{"compound": "Zr5P2Se4", "space_group": "R-3m, rhombohedral", "method": "r2SCAN+rVV10", "formation energy from the elements [eV atom⁻¹]": -1.6}
{"compound": "RbTlSnS3", "space_group": "Cmcm", "method": "r2SCAN+rVV10", "formation energy from the elements [eV atom⁻¹]": -0.8}
{"compound": "ScAlIrO6 (scandium aluminum iridium oxide)", "space_group": "P-31c, trigonal", "method": "r2SCAN meta-GGA", "formation energy from the elements [eV atom⁻¹]": -2.3}
{"compound": "SrGeV2O8", "space_group": "C2/c", "method": "r2SCAN meta-GGA", "formation energy from the elements [eV atom⁻¹]": -2.6}
{"compound": "Rb3AgCu2F9 (rubidium silver copper fluoride)", "space_group": "P-1, triclinic", "method": "r2SCAN+U", "formation energy from the elements [eV atom⁻¹]": -2.3}
{"compound": "Pd6Ag5Au intermetallic", "space_group": "C2/m, monoclinic", "method": "r2SCAN meta-GGA", "formation energy from the elements [eV atom⁻¹]": -0.1}
{"compound": "rock salt AgF", "method": "r2SCAN meta-GGA", "formation energy from the elements [eV atom⁻¹]": -1.1, "experimental value": "formation enthalpy = -204.6 kJ/mol (298 K)"}
{"compound": "ScWReO8 (scandium tungsten rhenium oxide)", "space_group": "P3m1, trigonal", "method": "r2SCAN+rVV10", "formation energy from the elements [eV atom⁻¹]": -2.4}
{"compound": "La2Pd4As3P", "space_group": "P-4m2, tetragonal", "method": "r2SCAN meta-GGA", "formation energy from the elements [eV atom⁻¹]": -1.0}
{"compound": "BaCdNiF6 (barium cadmium nickel fluoride)", "space_group": "P-31c, trigonal", "method": "r2SCAN+U", "formation energy from the elements [eV atom⁻¹]": -3.0}
{"compound": "Cs2NiPuO6 (cesium nickel plutonium oxide)", "space_group": "P-3m1, trigonal", "method": "r2SCAN+U", "formation energy from the elements [eV atom⁻¹]": -1.8}
{"compound": "NaSrPd4 intermetallic", "space_group": "F-43m, cubic", "method": "r2SCAN meta-GGA", "formation energy from the elements [eV atom⁻¹]": -0.5}
{"compound": "Ti3Ni2Zn3 intermetallic", "space_group": "P-62m, hexagonal", "method": "r2SCAN meta-GGA", "formation energy from the elements [eV atom⁻¹]": -0.3}
{"compound": "Mg3MnCo2 intermetallic", "space_group": "Fd-3m, cubic", "method": "r2SCAN meta-GGA", "formation energy from the elements [eV atom⁻¹]": 0.0}
{"compound": "La3Pt3Bi4", "space_group": "I-43d", "method": "r2SCAN+rVV10", "formation energy from the elements [eV atom⁻¹]": -1.0}
{"compound": "TlMgMnTe3 (thallium magnesium manganese telluride)", "space_group": "P2_1/m, monoclinic", "method": "r2SCAN+rVV10", "formation energy from the elements [eV atom⁻¹]": -0.6}
{"compound": "LaPt2Zn2 intermetallic", "space_group": "I4/mmm, tetragonal", "method": "r2SCAN meta-GGA", "formation energy from the elements [eV atom⁻¹]": -0.9}
{"compound": "NaBa3SbS6", "space_group": "R-3c, rhombohedral", "method": "r2SCAN+rVV10", "formation energy from the elements [eV atom⁻¹]": -1.7}
{"compound": "Sc2Ni6B (scandium nickel boride)", "space_group": "R-3m, rhombohedral", "method": "r2SCAN meta-GGA", "formation energy from the elements [eV atom⁻¹]": -0.5}
{"compound": "ScRh6Ge4 (scandium rhodium germanide)", "space_group": "P-6m2, hexagonal", "method": "r2SCAN meta-GGA", "formation energy from the elements [eV atom⁻¹]": -0.7}
{"compound": "Eu4B4O11F2", "space_group": "C2/c, monoclinic", "method": "r2SCAN meta-GGA", "formation energy from the elements [eV atom⁻¹]": -3.1}
{"compound": "SrLa8Ir4", "space_group": "C2/m", "method": "r2SCAN meta-GGA", "formation energy from the elements [eV atom⁻¹]": -0.6}
{"compound": "La2AuAl6Si4 (lanthanum gold aluminum silicide)", "space_group": "R-3m, rhombohedral", "method": "r2SCAN meta-GGA", "formation energy from the elements [eV atom⁻¹]": -0.5}
{"compound": "Nb2VRu5 intermetallic", "space_group": "Pbam, orthorhombic", "method": "r2SCAN meta-GGA", "formation energy from the elements [eV atom⁻¹]": -0.3}